Computed values

With r2SCAN meta-GGA, we obtain for interstitial He in IrAsTe (space group P213) a ΔM_tot of the cell on adding one He atom of 0.00 μ_B.